Relaxed structures from a DFT study of Al on Y's site next to a vacancy of O in Y2O3 (Ia-3)

They can include metastable forms, forms that only their symmetry keeps from distorting, and reference structures, such as a clean host or a free molecule. Many lattices were held, and may come from another functional. Learned potentials proposed many of the starting structures, and made any amorphous part.

A supercell with the defect (1 Al, 47 O and 31 Y atoms), relaxed in r2SCAN:
79
Lattice="0 10.6089 0 0 0 -10.6089 -10.6089 0 0" pbc="T T T"
Y -7.915 3.023 -10.597
O -6.809 1.405 -9.559
O -3.801 3.924 -9.562
O -1.514 9.232 -9.555
O -9.108 6.671 -9.547
O -6.345 9.129 -9.284
O -1.05 1.484 -9.225
O -9.548 3.803 -9.241
O -4.253 6.801 -9.232
O -3.949 1.026 -9.14
O -6.675 4.266 -9.113
O -1.372 6.347 -9.122
O -9.237 9.571 -9.093
Y -5.291 2.647 -8.292
Y -10.603 7.959 -8.292
Y -7.615 0.006 -7.972
Y -2.985 5.305 -7.954
Y -2.308 0.004 -7.945
Y -8.295 5.32 -7.942
Y -10.602 2.644 -7.611
Y -5.305 7.962 -7.63
O -9.222 1.031 -6.815
O -1.37 4.262 -6.79
O -6.683 6.369 -6.777
O -3.937 9.564 -6.797
O -6.333 1.488 -6.665
O -4.251 3.808 -6.681
O -1.022 9.125 -6.668
O -9.548 6.842 -6.642
O -9.108 3.945 -6.359
O -3.809 6.682 -6.35
O -6.813 9.228 -6.372
O -1.491 1.37 -6.326
Y -7.991 2.305 -5.3
Y -2.658 2.991 -5.295
Y -10.607 5.319 -5.291
Y -5.304 5.294 -5.307
Y -7.934 7.657 -5.258
Y -2.629 8.301 -5.306
Y -5.326 10.583 -5.307
Y -10.564 0.039 -5.25
O -3.863 1.368 -4.258
O -1.488 6.695 -4.257
O -6.807 3.9 -4.25
O -9.71 1.687 -4.094
O -8.873 9.422 -3.964
O -1.083 3.848 -3.918
O -6.345 6.778 -3.932
O -4.249 9.106 -3.93
O -6.805 0.914 -3.763
O -3.96 4.236 -3.796
O -9.223 6.392 -3.79
O -1.347 9.572 -3.804
Y -5.349 2.628 -2.989
Y -10.583 7.994 -2.939
Y -7.617 5.295 -2.651
Y -2.324 5.311 -2.654
Al -7.983 10.546 -2.734
Y -2.998 10.606 -2.66
Y -0.007 2.637 -2.382
Y -5.327 7.956 -2.33
O -6.813 9.593 -1.669
O -1.344 1.035 -1.501
O -9.222 4.189 -1.501
O -3.947 6.366 -1.499
O -4.253 1.499 -1.394
O -6.333 3.829 -1.366
O -1.076 6.771 -1.388
O -9.731 8.932 -1.191
O -1.497 3.922 -1.053
O -6.809 6.688 -1.052
O -3.864 9.244 -1.054
Y -5.354 0.036 -0.044
Y -2.637 2.304 -0.003
Y -5.293 5.319 0
Y -0.004 5.295 -0.01
Y -2.66 7.618 -0.009
Y -7.999 8.3 -0.023
Y -0.017 10.53 -0.017

A supercell with the defect (1 Al, 47 O and 31 Y atoms), relaxed in HSE06:
79
Lattice="0 10.6089 0 0 0 -10.6089 -10.6089 0 0" pbc="T T T"
Y -7.908 3.031 -10.593
O -6.804 1.407 -9.557
O -3.804 3.925 -9.56
O -1.514 9.232 -9.553
O -9.112 6.671 -9.545
O -6.349 9.136 -9.28
O -1.052 1.483 -9.226
O -9.546 3.805 -9.24
O -4.252 6.8 -9.232
O -3.947 1.032 -9.143
O -6.675 4.265 -9.116
O -1.374 6.349 -9.124
O -9.238 9.569 -9.093
Y -5.291 2.647 -8.294
Y -10.604 7.959 -8.293
Y -7.614 0.007 -7.972
Y -2.988 5.305 -7.954
Y -2.305 0.005 -7.945
Y -8.298 5.32 -7.942
Y -10.602 2.645 -7.61
Y -5.304 7.962 -7.627
O -9.224 1.033 -6.813
O -1.371 4.261 -6.788
O -6.683 6.368 -6.775
O -3.936 9.563 -6.795
O -6.339 1.486 -6.666
O -4.249 3.809 -6.68
O -1.028 9.128 -6.67
O -9.547 6.841 -6.645
O -9.111 3.945 -6.361
O -3.812 6.682 -6.353
O -6.809 9.227 -6.373
O -1.491 1.372 -6.33
Y -7.997 2.302 -5.298
Y -2.657 2.995 -5.295
Y -10.608 5.322 -5.293
Y -5.302 5.293 -5.307
Y -7.929 7.65 -5.26
Y -2.629 8.303 -5.305
Y -5.326 10.584 -5.31
Y -10.571 0.046 -5.25
O -3.865 1.369 -4.256
O -1.484 6.696 -4.257
O -6.803 3.898 -4.248
O -9.719 1.688 -4.097
O -8.876 9.417 -3.968
O -1.082 3.855 -3.919
O -6.345 6.775 -3.932
O -4.248 9.109 -3.93
O -6.806 0.914 -3.766
O -3.956 4.236 -3.799
O -9.221 6.393 -3.794
O -1.35 9.569 -3.806
Y -5.346 2.63 -2.99
Y -10.582 7.993 -2.938
Y -7.613 5.295 -2.651
Y -2.318 5.312 -2.654
Al -7.983 10.541 -2.736
Y -3.003 10.606 -2.66
Y -0.009 2.642 -2.384
Y -5.326 7.955 -2.328
O -6.815 9.584 -1.665
O -1.345 1.04 -1.502
O -9.22 4.189 -1.498
O -3.944 6.367 -1.496
O -4.252 1.496 -1.393
O -6.333 3.835 -1.367
O -1.077 6.767 -1.388
O -9.741 8.929 -1.186
O -1.493 3.922 -1.054
O -6.806 6.688 -1.052
O -3.866 9.243 -1.056
Y -5.351 0.037 -0.039
Y -2.635 2.303 -0.004
Y -5.292 5.321 -0.001
Y -0.004 5.294 -0.008
Y -2.659 7.614 -0.009
Y -8.005 8.303 -0.023
Y -0.023 10.522 -0.017

A supercell with the defect (1 Al, 47 O and 31 Y atoms), relaxed in PBEsol:
79
Lattice="0 10.6089 0 0 0 -10.6089 -10.6089 0 0" pbc="T T T"
Y -7.908 3.04 -10.584
O -6.8 1.41 -9.557
O -3.81 3.923 -9.56
O -1.509 9.23 -9.55
O -9.119 6.675 -9.545
O -6.35 9.139 -9.281
O -1.057 1.479 -9.221
O -9.546 3.815 -9.234
O -4.253 6.795 -9.23
O -3.947 1.031 -9.145
O -6.678 4.267 -9.117
O -1.378 6.349 -9.127
O -9.239 9.566 -9.097
Y -5.291 2.647 -8.297
Y -10.606 7.957 -8.294
Y -7.612 0.008 -7.973
Y -2.995 5.305 -7.954
Y -2.303 0.005 -7.941
Y -8.305 5.322 -7.94
Y -10.604 2.645 -7.606
Y -5.306 7.963 -7.623
O -9.223 1.035 -6.808
O -1.376 4.26 -6.783
O -6.687 6.37 -6.772
O -3.935 9.561 -6.791
O -6.339 1.483 -6.67
O -4.252 3.814 -6.681
O -1.03 9.132 -6.671
O -9.549 6.832 -6.648
O -9.118 3.943 -6.36
O -3.819 6.685 -6.353
O -6.804 9.227 -6.377
O -1.485 1.374 -6.327
Y -10.568 0.043 -5.25
Y -7.993 2.302 -5.299
Y -2.66 2.998 -5.296
Y -5.306 5.295 -5.306
Y -0.001 5.321 -5.292
Y -7.934 7.648 -5.263
Y -2.631 8.307 -5.305
Y -5.326 10.585 -5.31
O -3.865 1.371 -4.256
O -1.483 6.695 -4.254
O -6.801 3.9 -4.246
O -9.701 1.676 -4.08
O -8.888 9.406 -3.985
O -1.085 3.852 -3.917
O -6.349 6.774 -3.93
O -4.245 9.114 -3.929
O -6.797 0.92 -3.776
O -3.957 4.236 -3.802
O -9.223 6.392 -3.798
O -1.351 9.568 -3.81
Y -5.346 2.629 -2.992
Y -10.583 7.994 -2.947
Y -7.613 5.295 -2.65
Y -2.318 5.314 -2.653
Al -7.997 10.544 -2.738
Y -3.004 10.606 -2.661
Y -0.015 2.645 -2.379
Y -5.325 7.956 -2.327
O -6.804 9.584 -1.661
O -1.343 1.041 -1.495
O -9.221 4.181 -1.492
O -3.943 6.368 -1.491
O -4.247 1.493 -1.395
O -6.336 3.837 -1.367
O -1.077 6.771 -1.387
O -9.724 8.946 -1.2
O -1.493 3.924 -1.055
O -6.803 6.688 -1.053
O -3.864 9.243 -1.057
Y -5.352 0.037 -0.042
Y -2.637 2.299 -0.003
Y -5.293 5.321 -0.001
Y -0.007 5.296 -0.008
Y -2.662 7.612 -0.008
Y -8.001 8.306 -0.023
Y -0.029 10.519 -0.011

A supercell with the defect (1 Al, 47 O and 31 Y atoms), relaxed in RPBE:
79
Lattice="0 10.6089 0 0 0 -10.6089 -10.6089 0 0" pbc="T T T"
Y -7.924 3.007 -10.606
O -6.824 1.393 -9.57
O -3.8 3.926 -9.568
O -9.104 6.669 -9.555
O -1.512 9.24 -9.566
O -6.338 9.12 -9.283
O -1.042 1.494 -9.228
O -9.553 3.789 -9.247
O -4.259 6.806 -9.236
O -3.952 1.023 -9.131
O -6.68 4.262 -9.112
O -1.371 6.342 -9.116
O -9.236 9.577 -9.089
Y -5.295 2.645 -8.294
Y -10.604 7.959 -8.294
Y -7.614 0.004 -7.969
Y -2.988 5.304 -7.955
Y -2.306 0.005 -7.945
Y -8.295 5.317 -7.944
Y -10.602 2.643 -7.609
Y -5.306 7.962 -7.629
O -9.224 1.025 -6.817
O -1.37 4.265 -6.796
O -6.683 6.363 -6.786
O -3.94 9.571 -6.8
O -6.331 1.494 -6.662
O -4.259 3.8 -6.679
O -1.019 9.118 -6.668
O -9.554 6.85 -6.641
O -9.104 3.946 -6.353
O -6.819 9.231 -6.367
O -1.493 1.365 -6.318
O -3.804 6.68 -6.347
Y -7.987 2.304 -5.297
Y -2.658 2.989 -5.295
Y -5.304 5.296 -5.306
Y 0 5.321 -5.292
Y -7.939 7.661 -5.255
Y -2.631 8.301 -5.306
Y -5.331 10.582 -5.299
Y -10.559 0.029 -5.249
O -3.853 1.364 -4.262
O -6.812 3.908 -4.255
O -1.494 6.69 -4.261
O -9.685 1.659 -4.068
O -8.88 9.417 -3.978
O -1.073 3.834 -3.921
O -6.343 6.789 -3.934
O -4.253 9.099 -3.93
O -3.958 4.241 -3.79
O -9.228 6.387 -3.782
O -1.348 9.573 -3.799
O -6.802 0.929 -3.747
Y -5.348 2.627 -2.989
Y -10.581 7.998 -2.94
Y -7.619 5.294 -2.652
Y -2.321 5.31 -2.654
Al -8.031 10.581 -2.703
Y -2.996 10.605 -2.659
Y 0 2.628 -2.378
Y -5.332 7.962 -2.327
O -6.811 9.607 -1.655
O -1.337 1.031 -1.507
O -9.224 4.183 -1.509
O -3.949 6.363 -1.506
O -4.252 1.506 -1.39
O -6.334 3.817 -1.365
O -1.065 6.783 -1.383
O -9.711 8.963 -1.21
O -1.502 3.925 -1.047
O -6.817 6.684 -1.048
O -3.854 9.247 -1.049
Y -5.354 0.034 -0.046
Y -2.636 2.304 -0.002
Y -5.296 5.316 -0.002
Y -0.005 5.291 -0.009
Y -2.659 7.62 -0.009
Y -7.995 8.304 -0.023
Y -0.001 10.544 -0.02
